Mg3Zn5O8 [Amm2], substitutional Ni on the Zn site (site 1 of 3), 20% Ni-doped
functional: PBE+U
cell spin magnetic moment: 2 Bohr magnetons
highest spin magnetic moment among all atomic sites: 1.790 Bohr magnetons

InGa2SbAs2 [P3m1], (11-20) surface, 10.7 Å film
functional: HSE06
ionisation energy: 5.2 eV

tetragonal rutile VO2, (100) surface plane, 6.9 Å thick film
functional: PBE
average DOS within approximately ±0.2 eV of the Fermi level: 0.411 states/eV per atom
spin polarization near the Fermi level: 95.66 %
highest spin magnetic moment among all atomic sites: 1.486 Bohr magnetons

Ge2STe [R3m], (11-20) surface, 4.0 Å film
functional: LDA
electron affinity: 4.1 eV

SrIrO3 [Cmcm], neutral Ir vacancy, 30 atoms per supercell, pure elements as reference
functional: PBE
energy of formation: 2.2 eV

Pb5S3Te2 [R-3m], (11-20) surface plane, 8.6 Å thick film
functional: PBEsol
mean nearest-neighbor separation: 2.794 Å
extent of the slab's atomic coordinates along the surface normal: 6.873 Å
minimum interatomic distance: 2.722 Å

HfZrTi2N4 [Pmmm], neutral Hf vacancy, 32-atom simulation cell
functional: r2SCAN
average DOS within approximately ±0.4 eV of the Fermi level: 0.384 states/eV per atom

In2GaN3 [P3m1], neutral antisite In on the Ga sublattice (site 2 of 2), 36-atom simulation cell
functional: PBEsol
average outward relaxation of the first-neighbor shell around the defect: 0.158 Å
largest atomic shift in the host crystal: 0.164 Å